According to r2SCAN meta-GGA, tetragonal Sr2Zn3Ga4Ge (No. 115) has a mean atoms-in-molecules (AIM) basin volume for Sr of 19.1 Å^3, a mean atoms-in-molecules (AIM) basin volume for Zn of 19.1 Å^3, a mean atoms-in-molecules (AIM) basin volume for Ga of 21.3 Å^3 and a mean atoms-in-molecules (AIM) basin volume for Ge of 23.4 Å^3.
According to r2SCAN meta-GGA, tetragonal Sc4RuIr (No. 123) has an average net Bader charge per Sc atom of 1.27 e, an average net Bader charge per Ru atom of -2.49 e and an average net Bader charge per Ir atom of -2.58 e.
According to r²SCAN+rVV10, Sr2GaSnTe5 (Cmc21) has an EFG V_zz (Ga) of -2.55 ×10²¹ V/m², an asymmetry parameter of the electric field gradient at Ga of 0.82, a magnitude of C_Q(Ga) of 10.6 MHz, a highest pure quadrupole resonance frequency of gallium of 5.84 MHz, an EFG V_zz (Sn) of -3.57 ×10²¹ V/m² and an asymmetry parameter of the electric field gradient at Sn of 0.57.
According to r2SCAN meta-GGA, triclinic Nb3VMn8 (No. 1) has a Fermi-level DOS projected onto Nb 4d orbitals (per eV per Nb atom) of 1.04, a Fermi-level DOS projected onto V 3d orbitals (per eV per V atom) of 1.11 and a Fermi-level DOS projected onto Mn 3d orbitals (per eV per Mn atom) of 0.52.
According to r²SCAN+rVV10, monoclinic Cs2ZrBr4F2 (No. 12) has an average net Bader charge per Cs atom of 0.87 e, an average net Bader charge per Zr atom of 2.52 e, an average net Bader charge per Br atom of -0.69 e and an average net Bader charge per F atom of -0.76 e.
According to r2SCAN meta-GGA, monoclinic Sc2Rh3Si5 (No. 15) has an average net Bader charge per Sc atom of 1.62 e, an average net Bader charge per Rh atom of -1.54 e and an average net Bader charge per Si atom of 0.27 e.
According to r²SCAN+rVV10, BaTaNbS6 (P3) has a calculated hydrostatic deformation potential of the lowest direct gap (dE/d ln V) of 1.62 eV and a bulk modulus of 28.6 GPa.
According to r²SCAN+rVV10, monoclinic C10H16BrCuN4Se2 (No. 15) has a number of electrons in occupied 2p states per N atom of 2.9, a centroid of the occupied N 2p PDOS (E_VBM = 0) of -6.93 eV, a number of electrons in occupied 1s states per H atom of 0.6, a centroid of the occupied H 1s PDOS (E_VBM = 0) of -6.80 eV, a number of electrons in occupied 3d states per Cu atom of 9.8 and a centroid of the occupied Cu 3d PDOS (E_VBM = 0) of -0.86 eV.
According to r2SCAN meta-GGA, orthorhombic BaB4Se7 (No. 31) has an effective mass of holes in the c direction of 0.36 m₀, a hole eff. mass (b direction) of 1.8 m₀ and an a-axis hole effective mass of 3.1 m₀.
According to HSE06 hybrid DFT, tetragonal Ba5BiAs2 (No. 140) has a calculated energy band gap of 0.1 eV.
At the r2SCAN meta-GGA level, triclinic Ca2Ac3NpN6 (No. 2) shows a formation energy of -1.3 eV atom⁻¹.
At the r2SCAN meta-GGA level, orthorhombic Zr2TiN3 (No. 71) shows an imaginary part of the interband dielectric function at 0.5 eV of 37, an imaginary part of the interband dielectric function at 0.75 eV of 9.4, an imaginary part of the interband dielectric function at 1 eV of 4.8, an imaginary part of the interband dielectric function at 1.25 eV of 3.5, an imaginary part of the interband dielectric function at 1.5 eV of 2.9 and an imaginary part of the interband dielectric function at 2 eV of 2.4.
At the r2SCAN meta-GGA level, rhombohedral Cs2GeTe3O12 (No. 166) shows a r2SCAN-calculated gap in the absence of spin-orbit effects of 1.34 eV.
According to r²SCAN+rVV10, hexagonal Cs3AgPo (No. 176) has an unscreened plasma frequency of 1.38 eV, an rms Fermi velocity ⟨v_F²⟩^(1/2) of 3.58 ×10⁵ m/s, a ρ·λ of 106 ×10⁻¹⁶ Ω m², a smallest intraband plasma frequency of 0.68 eV, a plasma frequency along the direction where it is highest of 2.18 eV and a resistivity–mean free path product along the best axis of 46.7 ×10⁻¹⁶ Ω m².
At the r²SCAN + SOC level, tetragonal AlPS4 (No. 82) shows a r2SCAN+SOC band gap of 2.75 eV.
At the r2SCAN meta-GGA level, hexagonal Y3Pd2Au3 (No. 189) shows an average net Bader charge per Y atom of 1.79 e, an average net Bader charge per Pd atom of -1.19 e and an average net Bader charge per Au atom of -0.99 e.
According to HSE06 hybrid DFT, rhombohedral K2AgInF6 (No. 148) has a calculated minimum direct band gap of 3.96 eV and a calculated E_g (with SOC) of 3.88 eV.
At the r2SCAN meta-GGA level, monoclinic Pd2Au3Sn2 (No. 12) shows a formation energy of -0.2 eV atom⁻¹.
At the r²SCAN shifted to the HSE06 gap level, monoclinic TlTm(SO4)2 (No. 12) shows a refractive index in the long-wavelength limit of 1.63, an optical dielectric constant of 2.66, an optical constant n at 589 nm of 1.65, a long-wavelength birefringence of 0.022, a birefringence value (Δn) at λ = 589 nm of 0.023 and a V-number of 55.
At the r2SCAN meta-GGA level, orthorhombic CaLa3Ge2 (No. 26) shows a distance between the nearest lanthanum and germanium atoms of 3.06 Å and a distance between the nearest calcium and germanium atoms of 3.19 Å.
At the r2SCAN meta-GGA level, hexagonal Sc3CoRu2Ga3 (No. 189) shows a dip position in the reflection spectrum of 410 nm and a dip reflectance of 48 %.
According to r²SCAN+rVV10, Ba7Bi3O2 (I4/mmm) has an unscreened plasma frequency of 1.78 eV, an rms Fermi velocity ⟨v_F²⟩^(1/2) of 3.26 ×10⁵ m/s, a ρ·λ of 52.5 ×10⁻¹⁶ Ω m², a smallest intraband plasma frequency of 1.14 eV, a plasma frequency along the direction where it is highest of 2.03 eV and a resistivity–mean free path product along the best axis of 40.6 ×10⁻¹⁶ Ω m².
At the r²SCAN+rVV10 level, rhombohedral Sr2Ni2Ge (No. 166) shows an EFG V_zz (Sr) of -4.43 ×10²¹ V/m², an asymmetry parameter of the electric field gradient at Sr of 0.00, a magnitude of C_Q(Sr) of 32.7 MHz, a highest pure quadrupole resonance frequency of strontium of 5.44 MHz, an EFG V_zz (Ni) of 3.99 ×10²¹ V/m² and an asymmetry parameter of the electric field gradient at Ni of 0.00.
According to r2SCAN meta-GGA, monoclinic Ag5Al7 (No. 6) has a Fermi-level DOS projected onto Ag 4d orbitals (per eV per Ag atom) of 0.063 and a Fermi-level DOS projected onto Al 3p orbitals (per eV per Al atom) of 0.28.
At the r2SCAN meta-GGA level, MoPdPt4 (C2/m) shows a R(450 nm) of 70 %, a R(550 nm) of 72 %, a R(633 nm) of 68 % and a R(650 nm) of 68 %.
According to r²SCAN+rVV10, C9H13N3O (P-1) has a hole eff. mass (29° from [1−10]) of 18 m₀ and a m_h* (36° from a*) of 31 m₀.
At the r²SCAN+rVV10 shifted to the HSE06 gap level, AgSnAsSe3 (P21/m) shows a principal refractive index at 589 nm (axis close to the bc-plane normal) of 4.63, a n at 589 nm along the indicatrix axis 6° from the crystallographic c axis of 4.73 and a refractive index at 589 nm for light polarized along b of 6.28.
According to HSE06 hybrid DFT, MgSnTeO6 (P-31c) has a calculated energy band gap of 4.1 eV.
According to r2SCAN meta-GGA, rhombohedral LiZr2(AsO4)3 (No. 167) has a m* of holes parallel to the (001) plane of 1.9 m₀ and an effective mass of holes in the c direction of 8.1 m₀.
At the r²SCAN+rVV10 level, monoclinic Tl3BSe3 (No. 11) shows an effective mass of electrons of 0.30 m₀.
At the r2SCAN meta-GGA level, Ba2Cu3InGe4 (P-4m2) shows a number of electrons in occupied 5p states per Ba atom of 6.0, a barycentre of the filled part of the Ba 5p band referenced to the Fermi energy of -13.23 eV, a number of electrons in occupied 3d states per Cu atom of 9.7, a barycentre of the filled part of the Cu 3d band referenced to the Fermi energy of -3.00 eV, a number of electrons in occupied 5s states per In atom of 1.1 and a barycentre of the filled part of the In 5s band referenced to the Fermi energy of -6.34 eV.
At the r²SCAN+rVV10 level, triclinic Rb3Pr3P4S16 (No. 2) shows a conduction-band effective mass at 15° from [111] of 1.9 m₀ and a conduction-band effective mass at 21° from [10−1] of 28 m₀.